Simulation summary

crystal; space group; system; theory; remark; energy of substitution [eV]
tetragonal Al₂BAs₃; I4̄m2, tetragonal; zinc dopant on a boron site, 1 in every 5 substituted; r²SCAN; -; -1.4
orthorhombic TaRuB (tantalum ruthenium boride); Pmma, orthorhombic; hafnium dopant on a tantalum site (11-fold site), 1 in every 12 substituted; r²SCAN; -; -0.8
cubic La₄PoTe₃; Pm3̄m, cubic; tin dopant on a polonium site, 1 in every 4 substituted; r2SCAN+SOC; doubtful: it includes the strain energy of another functional's geometry; 0.3
rhombohedral In₇Te₁₀ (indium telluride); R32, rhombohedral; bismuth dopant on an indium site (site 3 of 3), 1 in every 14 substituted; r²SCAN; -; 1.1
tetragonal GeSiC; I4̄m2, tetragonal; gallium dopant on a silicon site, 1 in every 10 substituted; SCAN+rVV10; doubtful: it includes the strain energy of another functional's geometry; -0.4
hexagonal WRuB₄ (tungsten ruthenium boride); P6̄m2, hexagonal; molybdenum dopant on a tungsten site, 1 in every 4 substituted; PET-MAD-S 1.6 (machine-learned potential); -; 0.0
RhPt4; R-3m; Ir substituting for Pt (next to 12 Pt), 1 in 28; BLYP; doubtful: it includes the strain energy of another functional's geometry; 0.3
monoclinic Ti₃TaC (titanium tantalum carbide); C2/m, monoclinic; nitrogen dopant on a carbon site, 1 in every 6 substituted; vdW-DF2; doubtful: it includes the strain energy of another functional's geometry; -1.8